Computed values

[DFT (r2SCAN)] TaCr3Na3Se8 (R-3m): volume = 22.2 Å³/atom
[DFT (r2SCAN)] Nb2LaRb2O7 (Cmcm): volume = 15.2 Å³/atom
[DFT (r2SCAN)] NbNi12Ge3 (P4/mmm): volume = 11.3 Å³/atom
[DFT (r2SCAN)] AuCo3Sc4 (P4/mmm): volume = 16.7 Å³/atom
[r2SCAN+U+rVV10] WNa2CsBr8 (P-1): volume = 34.6 Å³/atom
[DFT (r2SCAN)] Cu2Y7Te2 (Imm2): volume = 27.3 Å³/atom
[DFT (r2SCAN)] Sc4P3 (R-3m): volume = 20.3 Å³/atom
[r2SCAN+U] VPuLiF6 (P-31c): volume = 13.4 Å³/atom
[r2SCAN+rVV10] K2In2SnSe6 (C2/m): volume = 28.7 Å³/atom
[r2SCAN+rVV10] Ba2NiCuSb2 (P-6m2): volume = 28.2 Å³/atom
[DFT (r2SCAN)] Pd3CuZn2 (P4/mmm): volume = 13.7 Å³/atom
[DFT (r2SCAN)] Pd2Ni2Zr2HfAs4 (Pm): volume = 17.1 Å³/atom
[r2SCAN+rVV10] Rb2SrUSe4 (P2/m): volume = 32.6 Å³/atom
[r2SCAN+U] Cs3Mo4O4(PO4)3 (P1): volume = 19.7 Å³/atom
[r2SCAN+U] NiCsAsF6 (C2): volume = 18.1 Å³/atom
[DFT (r2SCAN)] Ga6ZrY (P4/mmm): volume = 18.1 Å³/atom
[DFT (r2SCAN)] V4SnGeN2 (P-6m2): volume = 12.8 Å³/atom
[r2SCAN+U] CoFrF4 (P-1): volume = 18.6 Å³/atom
[r2SCAN+rVV10] SnMgBaAs2 (Cmc2_1): volume = 29.9 Å³/atom
[DFT (r2SCAN)] Pb3TeO6 (R-3): volume = 17.0 Å³/atom
[DFT (r2SCAN)] Ga4Mg2Ca3 (C2/m): volume = 24.0 Å³/atom
[DFT (r2SCAN)] Hf4N3 (I4/mmm): volume = 13.2 Å³/atom
[r2SCAN+rVV10] SnCa5Br12 (C2/m): volume = 32.5 Å³/atom
[r2SCAN+rVV10] Rb2CuCrSe4 (Fddd): volume = 28.3 Å³/atom